Within TASK, interstitial O near the interface of amorphous HfO2 on amorphous Al2O3 (0.9 Å into the amorphous Al2O3 from interface 2, bonded to 2 O at charge +2, bonded to 2 Al + 2 Hf at charge -2) (remark: one site in one model; a metastable level in HSE06; the glass itself may hold the carrier; its depth differs with its charge; the same calculation in HSE06 missed its lab check) is found to have a trap energy E<sub>T</sub> − E<sub>V</sub> for the +2/+1 transition, with respect to the a-HfO<sub>2</sub> valence band of 0.38 eV.